First-principles data

Calculations on gaseous HfF4(C2H4)⁻ (doublet, anion of: (ethylene)tetrafluorohafnium) with ωB97X-D3(BJ) yield a smallest F-Hf-F angle of 93 degrees and a largest F-Hf-F angle of 170 degrees.